According to DFT-r2SCAN, CoPd6PtSi4 (P-62m) (remark: the magnetic order is undecided) has a net magnetization of 0.04 μB/atom. According to DFT-r2SCAN, Sn3PtTa2 (No. 65) has a density ρ of 11.10 g/cc, a formation energy with respect to competing phases of 264 meV per atom, an atomisation energy per atom of 5.25 eV per atom and a density of states at the Fermi level of 0.50 per eV per atom. According to DFT-r2SCAN, Ni11Co4La3 (No. 65) has a net magnetization of 0.58 μB/atom. Experiment gives FeOCl (rhombic, Pmmn) a formation enthalpy of -408.4 kJ/mol (298 K). At the r²SCAN+U level, iron oxychloride (FeOCl) (No. 29) shows a ΔHf of -1.33 eV per atom. At the r²SCAN+rVV10 level, ZrAl2S5 (No. 82) shows a net magnetization of 0.00 μB/atom. According to DFT-HSE06, MoAgSbS (P63mc) has a computed smallest valence-to-conduction band separation at the same k-point of 1.13 eV. According to DFT-r2SCAN, Co3B2 (P-1) has a largest site-resolved magnetic moment of 1.46 μ_B, a μ_0M_s of 0.79 T and a Fermi-level spin polarization magnitude of 34 %. According to DFT-r2SCAN, CdAg2GeO4 (No. 125) has a net magnetization of 0.00 μB/atom. At the r²SCAN+U level, VRhOF4 (No. 9) shows a computed band gap Eg of 1.14 eV. According to DFT-r2SCAN, Mo5Ga2 (P2/m) (no spin) has a ΔHf of -0.16 eV per atom. According to r²SCAN+rVV10, Ge2WO7 (No. 2) has an atomic volume of 11.1 Å^3/atom. At the DFT-r2SCAN level, Cu3Si3B2 (No. 2) shows a density ρ of 4.70 g/cc, a formation energy with respect to competing phases of 124 meV per atom, an atomisation energy per atom of 4.69 eV per atom and a density of states at the Fermi level of 0.18 per eV per atom.